Calculated properties

| crystal | symmetry | system | method | remark | base-10 logarithm of the solid solubility of chlorine at 100 °C in atoms per matrix atom | base-10 logarithm of the solid solubility of chlorine at 400 °C in atoms per matrix atom | base-10 logarithm of the solid solubility of chlorine at 800 °C in atoms per matrix atom |
|---|---|---|---|---|---|---|---|
| TaSi2 | P6222, No. 180 | Cl interstitial defect, P_HCl = P_H2 = 1 bar, solid solution only, compounds not considered | r2SCAN meta-GGA | not checked against measurements | -108.8 | -62.5 | -41.0 |
| V | Im-3m, No. 229 | Cl interstitial defect, P_HCl = P_H2 = 1 bar, solid solution only, compounds not considered | RPBE on rescaled r2SCAN geometries | not checked against measurements; run without spin, though r2SCAN would give the crystal moments | -37.1 | -22.8 | -16.1 |